Computed values

the aqueous cleavage of the Si-Si bond of Si(OSiH3)3-SiH3 (a cluster model of silicon under its native oxide) by F⁻, 3 further explicit waters, etchant at 1 mol/L, associative path; ωB97M-V/SMD//B3LYP-D4 (remark: this method missed its lab check; the change with temperature is unreliable); maximum Gibbs energy rise from the reactants or any minimum to a later transition state at 80 °C: 75.9 kJ/mol; log10 of the pseudo-first-order Eyring rate constant per bond in s⁻¹ at 80 °C and 1 mol/L etchant: 1.6
Si-O bond breaking by HF2⁻ in the water-solvated Si(CH3)2(OH)-OH cluster model of a low-permittivity organosilicate, 3 further explicit waters, etchant at 1 mol/L, associative path; ωB97M-V/SMD//B3LYP-D4 (remark: this method missed its lab check; the change with temperature is unreliable); maximum Gibbs energy rise from the reactants or any minimum to a later transition state at 80 °C: 71.5 kJ/mol; log10 of the pseudo-first-order Eyring rate constant per bond in s⁻¹ at 80 °C and 1 mol/L etchant: 2.3
Ga-O bond breaking by HCl(aq) in Ga2O3 modeled as a Ga(OH)2(H2O)-OGa(OH)2(H2O) cluster, 3 further explicit waters, etchant at 1 mol/L, its parts already together, a path on which the metal first binds the new group; ωB97M-V/SMD//B3LYP-D4 (remark: this method missed its lab check; the change with temperature is unreliable; the metal has fewer neighbors than in many solids, so may react far more easily than its film; the metal may hold too few waters; ωB97M-V's barriers on metals are below measured ones; forms with a further bridge, which can be much lower, were left out); maximum Gibbs energy rise from the reactants or any minimum to a later transition state at 80 °C: 26.8 kJ/mol; log10 of the Eyring rate constant per bond (s⁻¹) at 80 °C and 1 M preassociated etchant: 8.9
the aqueous cleavage of the Si-O bond of Si(OSiH3)2(CH3)-OSiH3 (a cluster model of a low-k organosilicate) by water (helped by ethylenediamine), 3 further explicit waters, etchant at 1 mol/L, associative path; ωB97M-V/SMD//B3LYP-D4 (remark: this method missed its lab check; the change with temperature is unreliable); maximum Gibbs energy rise from the reactants or any minimum to a later transition state at 80 °C: 75.0 kJ/mol; log10 of the pseudo-first-order Eyring rate constant per bond in s⁻¹ at 80 °C and 1 mol/L etchant: 1.8
Si-C bond breaking by HF2⁻ in the water-solvated SiF3-CH3 cluster model of a low-permittivity organosilicate, no further explicit waters, etchant at 1 mol/L, associative path; ωB97M-V/SMD//B3LYP-D4 (remark: this method missed its lab check; the change with temperature is unreliable; with so few waters the separated reactants lie too high, so the etchant seems too reactive); maximum Gibbs energy rise from the reactants or any minimum to a later transition state at 80 °C: 115.3 kJ/mol; log10 of the pseudo-first-order Eyring rate constant per bond in s⁻¹ at 80 °C and 1 mol/L etchant: -4.2
the aqueous cleavage of the Si-O bond of Si(OSi(OH)3)2(OH)-OSi(OH)3 (a cluster model of SiO2) by HF2⁻, 3 further explicit waters, etchant at 1 mol/L, associative path; ωB97M-V/SMD//B3LYP-D4 (remark: this method missed its lab check; the change with temperature is unreliable); maximum Gibbs energy rise from the reactants or any minimum to a later transition state at 80 °C: 56.6 kJ/mol; log10 of the pseudo-first-order Eyring rate constant per bond in s⁻¹ at 80 °C and 1 mol/L etchant: 4.5
aqueous cleavage of the Zn-O bond of Zn(OH)(H2O)2-OGa(OH)2(H2O) (a cluster model of an oxide of In, Ga, Zn or Sn, such as IGZO or ITO) by F⁻, 3 further explicit waters, etchant at 1 mol/L, a path on which the metal first binds the new group; ωB97M-V/SMD//B3LYP-D4 (remark: this method missed its lab check; the change with temperature is unreliable; the metal has fewer neighbors than in many solids, so may react far more easily than its film; the metal may hold too few waters; ωB97M-V's barriers on metals are below measured ones; forms with a further bridge, which can be much lower, were left out); maximum Gibbs energy rise from the reactants or any minimum to a later transition state at 80 °C: 38.3 kJ/mol; log10 of the pseudo-first-order Eyring rate constant per bond in s⁻¹ at 80 °C and 1 mol/L etchant: 7.2
the aqueous cleavage of the Si-C bond of Si(OH)3-CH2NH2 (a cluster model of a low-k film, as made or after a plasma) by HF2⁻, 3 further explicit waters, etchant at 1 mol/L, associative path; ωB97M-V/SMD//B3LYP-D4 (remark: this method missed its lab check; the change with temperature is unreliable; B3LYP-D4 and ωB97M-V disagree, so the saddle may be misplaced); maximum Gibbs energy rise from the reactants or any minimum to a later transition state at 80 °C: 104.7 kJ/mol; log10 of the pseudo-first-order Eyring rate constant per bond in s⁻¹ at 80 °C and 1 mol/L etchant: -2.6